Calculated properties

- Mg₂Ga₂S₂Se₃ (P-3m1, trigonal), sheet, 2 layers: HISS calculated smallest direct gap 2.123 eV, direction-averaged hole mass mh (harmonic mean) 0.375 m₀
- RuSbAs (P2₁/c, monoclinic): r²SCAN atomic volume 19 Å^3/atom
- Ta₆WMo₅ (Immm, orthorhombic), point defect Sc_Ta (next to 7 Mo and 1 W), 8.33% Sc: r²SCAN a-axis lattice constant 4.559 Å, length of lattice vector b 6.447 Å, c-axis lattice parameter 13.69 Å, average bond length at the dopant site (8 nearest neighbors) 2.835 Å, volumetric strain based on volume per atom 0.652 %
- BaCaAu₁₀ (Pmmm, orthorhombic), neutral point defect v_Au (site 2 of 5), 24-atom cell, from the pure elements: WC (remark: doubtful: it includes the strain energy of another functional's geometry) E_f 1.6 eV